Calculated properties

When tetragonal LiTiAl<sub>6</sub> [#123] is calculated with DFT-r2SCAN, the theoretical density is 2.86 g/cm³, the formation energy ΔE<sub>cp</sub> relative to the most competing phases is -11 meV/atom, the cohesive energy per atom is 3.76 eV per atom and the DOS at the Fermi level is 0.28 per eV per atom.

We ran r2SCAN+rVV10 with HSE06 band edges on Al<sub>5</sub>C<sub>3</sub>N (0001) on top of ε-GaSe (0001) and found that its VBO (film − the substrate) is 0.779 eV and its CBO (film − the substrate) is 1.30 eV.